GGA-PBEsol gives Ca2Ag6AlGa3 (P-6m2) a D(E) averaged from about 0.4 eV below to about 0.4 eV above EF of 0.386 states/eV per atom.
r²SCAN predicts that Sr5CaMg2Ag4 intermetallic (I4/mmm) (lattice parameters set to BaSr5Mg2Ag4 values) has a D(E) averaged from about 0.4 eV below to about 0.4 eV above EF of 0.770 states/eV per atom.
LDA gives lutetium scandium nitride (LuSc5N6) (P-3m1) a D(E) averaged from about 0.4 eV below to about 0.4 eV above EF of 0.050 states/eV per atom.
revTPSS predicts that Pt2Pd2Te6SeS (Cm) has a D(E) averaged from about 0.4 eV below to about 0.4 eV above EF of 0.439 states/eV per atom.
r²SCAN predicts that Ta3Rh5 intermetallic (Cmmm) has a D(E) averaged from about 0.4 eV below to about 0.4 eV above EF of 0.706 states/eV per atom.
GGA-PBEsol predicts that NiBaSO (Cmcm) has a D(E) averaged from about 0.4 eV below to about 0.4 eV above EF of 0.712 states/eV per atom and a maximum zone-centre vibrational frequency of the computational cell of 528.9 1/cm.
r²SCAN predicts that Ba8CuAu3 intermetallic (C2/m) has a D(E) averaged from about 0.4 eV below to about 0.4 eV above EF of 0.904 states/eV per atom, a maximum zone-centre vibrational frequency of the computational cell of 97.89 1/cm and an energy of mixing ΔE_mix (reference states: Ba2Cu and Ba2Au, both in space group I4/mmm) of 0.330 meV/atom.
GGA-PBEsol gives YFeOSe2 (C2/m) a D(E) averaged from about 0.4 eV below to about 0.4 eV above EF of 0.734 states/eV per atom, a spin polarization near EF of -66.88 %, a Voigt–Reuss–Hill shear modulus of 51.32 GPa, a Young's modulus E in the Hill approximation of 132.7 GPa, a maximum zone-centre vibrational frequency of the computational cell of 498.3 1/cm and a highest spin moment of any atom of 1.421 μB.
TASK predicts that TaAsO (P21/c) has a D(E) averaged from about 0.4 eV below to about 0.4 eV above EF of 0.218 states/eV per atom.
HSE06 gives Al5GaN5P (P3m1) (+3% biaxial strain in (0001), no Poisson relaxation) a D(E) averaged from about 0.4 eV below to about 0.4 eV above EF of 0.024 states/eV per atom.
GGA-PBEsol gives Ta2N (P-31m) a D(E) averaged from about 0.4 eV below to about 0.4 eV above EF of 0.368 states/eV per atom.
HSE06 gives NdInO (P4/nmm) a D(E) averaged from about 0.4 eV below to about 0.4 eV above EF of 0.335 states/eV per atom, a spin polarization near EF of -0.22 % and a highest spin moment of any atom of 2.872 μB.
GAM gives scandium zirconium nitride (ScZr2N3) (C2/m) a D(E) averaged from about 0.4 eV below to about 0.4 eV above EF of 0.286 states/eV per atom.
GGA-PBEsol predicts that Hf2SiGe (Pmn21) has a D(E) averaged from about 0.4 eV below to about 0.4 eV above EF of 0.263 states/eV per atom, a Voigt–Reuss–Hill shear modulus of 88.09 GPa, a Young's modulus E in the Hill approximation of 221.1 GPa, a maximum zone-centre vibrational frequency of the computational cell of 357.4 1/cm, an energy of mixing ΔE_mix (reference states: HfGe and HfSi, both in space group Pnma) of 10.81 meV/atom and an isotropic Poisson ratio (VRH) of 0.255.
r²SCAN gives Ga7PBi6 (I-4m2) a D(E) averaged from about 0.4 eV below to about 0.4 eV above EF of 0.091 states/eV per atom.
WC gives LaZn2 intermetallic (P6/mmm) a D(E) averaged from about 0.4 eV below to about 0.4 eV above EF of 0.939 states/eV per atom.
r²SCAN gives Sc2HfAlC (P4/mmm) a D(E) averaged from about 0.4 eV below to about 0.4 eV above EF of 0.377 states/eV per atom and a maximum zone-centre vibrational frequency of the computational cell of 580.5 1/cm.
TPSS gives titanium molybdenum carbide (Ti2MoC2) (Cm) a D(E) averaged from about 0.4 eV below to about 0.4 eV above EF of 0.497 states/eV per atom.
HSE06 gives palladium indium fluoride (Pd2InF8) (C2/m) (+0.5% uniaxial strain parallel to [010]) a D(E) averaged from about 0.4 eV below to about 0.4 eV above EF of 0.109 states/eV per atom, an E_strained − E_unstrained of 0.148 meV/atom and a uniaxial stress σ (positive in tension) of 0.666 GPa.
GGA-PBEsol predicts that Zr4Nb4Al3Ga intermetallic (Amm2) has a D(E) averaged from about 0.4 eV below to about 0.4 eV above EF of 0.810 states/eV per atom and a maximum zone-centre vibrational frequency of the computational cell of 337.5 1/cm.
vdW-DF-cx predicts that TaCu3 intermetallic (P4/mmm) (lattice parameters set to FeCu3 values) has a D(E) averaged from about 0.4 eV below to about 0.4 eV above EF of 1.299 states/eV per atom.
GGA-PBEsol predicts that barium silver gold antimonide (Ba4Ag3AuSb4) (C2) has a D(E) averaged from about 0.4 eV below to about 0.4 eV above EF of 0.251 states/eV per atom and an energy of mixing ΔE_mix (reference states: BaAgSb and BaAuSb, both in space group I41md) of 0.801 meV/atom.
WC gives indium phosphide (InP) (P63/mmc) a D(E) averaged from about 0.4 eV below to about 0.4 eV above EF of 0.377 states/eV per atom.
vdW-DF-cx predicts that Zr3Te2S2Se2 (Cm) has a D(E) averaged from about 0.4 eV below to about 0.4 eV above EF of 0.236 states/eV per atom.
GGA-PBEsol gives LaSc2RhZn2 intermetallic (I4mm) a D(E) averaged from about 0.4 eV below to about 0.4 eV above EF of 0.833 states/eV per atom and a maximum zone-centre vibrational frequency of the computational cell of 242.3 1/cm.
WC gives BeRu3Ti4 (Im-3m) a D(E) averaged from about 0.4 eV below to about 0.4 eV above EF of 0.383 states/eV per atom.
LDA gives Fe2As2O7 (C2/m) a D(E) averaged from about 0.4 eV below to about 0.4 eV above EF of 0.499 states/eV per atom, a spin polarization near EF of -96.80 % and a highest spin moment of any atom of 3.355 μB.
GGA-PBEsol predicts that VPd intermetallic (P2/m) (remark: doubtful: the cells may differ in a second way, such as a distortion that only some of them made, so their differences needn't come from the stated change) has a D(E) averaged from about 0.4 eV below to about 0.4 eV above EF of 0.993 states/eV per atom and a maximum zone-centre vibrational frequency of the computational cell of 261.8 1/cm.
MS0 predicts that Zr3O (R-3c) has a D(E) averaged from about 0.4 eV below to about 0.4 eV above EF of 0.530 states/eV per atom.
GGA-PBEsol predicts that Y2PdPtAu2Ag2 (C222) has a D(E) averaged from about 0.4 eV below to about 0.4 eV above EF of 0.384 states/eV per atom, a Voigt–Reuss–Hill shear modulus of 45.80 GPa, a Young's modulus E in the Hill approximation of 123.1 GPa, a maximum zone-centre vibrational frequency of the computational cell of 204.2 1/cm, an energy of mixing ΔE_mix (reference states: YPdAuAg and YPtAuAg, both in space group I-4m2) of -1.154 meV/atom and an isotropic Poisson ratio (VRH) of 0.343.
r²SCAN predicts that titanium manganese germanide (Ti7MnGe4) (C2/m) has a D(E) averaged from about 0.4 eV below to about 0.4 eV above EF of 0.694 states/eV per atom and a maximum zone-centre vibrational frequency of the computational cell of 370.4 1/cm.
r²SCAN predicts that barium zinc bismuth phosphide (BaZn2BiP) (F222) has a D(E) averaged from about 0.4 eV below to about 0.4 eV above EF of 0.257 states/eV per atom, a maximum zone-centre vibrational frequency of the computational cell of 205.9 1/cm and an energy of mixing ΔE_mix (reference states: BaZn2Bi2 and BaZn2P2, both in space group I4/mmm) of 83.54 meV/atom.